Simulation summary

When SrPdH₄ in Immm is calculated with HSE06, the incompressibility is 37 GPa.

When elemental fluorine (F) in Fmmm (pressurized to 1 GPa) is calculated with HSE06+D3 (remark: doubtful: two programs disagree under rVV10), the computed Eg is 5.8 eV.

When Ta₂VC in P6₃/mmc is calculated with SCAN+rVV10 (remark: doubtful: it includes the strain energy of another functional's geometry), the E_form is -0.2 eV per atom.

When Rb₃BrI₂ in P-3m1 is calculated with PBEsol, the elastic tensor component C13 is 9.80 GPa, the elastic tensor component C33 is 16.17 GPa, the elastic tensor component C44 is 9.71 GPa, the Poisson's ratio (Voigt–Reuss–Hill average) is 0.291, the speed of sound (longitudinal, polycrystalline) is 2.341 km s⁻¹ and the speed of sound (shear waves, polycrystal) is 1.271 km s⁻¹.